DFT results

crystal & symmetry & theory & remark & formation energy from the elements [eV atom⁻¹] & experimental value \\
\hline
SrCaZr2O6 & Imm2 & PBEsol & doubtful: it includes the strain energy of another functional's geometry & -3.36 & - \\
Cu$_3$Mn$_3$AsSb$_2$ & P3m1 & PBEsol & - & 0.16 & - \\
Ba$_2$ScNbO$_6$ & P4/mmm & PW91 & - & -3.11 & - \\
Ga$_5$AlAs$_6$ & Pmm2 & PBEsol & - & -0.33 & - \\
Zr2SC MAX phase & P63/mmc & MACE-MPA-0 (machine-learned potential) & - & -1.38 & - \\
h-ScN & - & WC & - & -1.94 & ScN (Fm-3m): formation enthalpy -75 kcal/mol (298 K) \\
Sc$_2$InN$_3$ & C2/m & PBEsol & - & -1.31 & - \\
Li$_3$SbO$_3$ & I$\bar{4}$3m & PBEsol & - & -1.83 & - \\
ZrTiSi$_2$ & Pmmm & r2SCAN & - & -0.51 & - \\
SnGe6SeTe6 & Cm & r2SCAN & doubtful: it includes the strain energy of another functional's geometry & -0.07 & - \\
EuPd2Ge2 & P4/nmm & PET-OMat-S (machine-learned potential) & - & -0.75 & - \\
WP & P$\bar{6}$m2 & PBE & - & -0.43 & - \\